Computed values

* AuBO2 (P21/c), no spin: r2SCAN+rVV10 average volume per atom 13.0 Å3/atom
* Zn3In4Te9 (C2): r2SCAN+rVV10 density 5.70 g/cc, ΔE vs. competing phases 9 meV per atom, cohesive energy per atom 2.86 eV/atom
* MnFeO2(OH) (Pbca): r2SCAN+U+rVV10 max. atomic moment 4.13 Bohr magnetons, magnetisation μ0M 0.00 T, FM stabilisation energy against the most favourable competing order -95 meV per magnetic atom
* Be3P2 (beryllium phosphide) (P42/nmc): DFT-r2SCAN average volume per atom 13.2 Å3/atom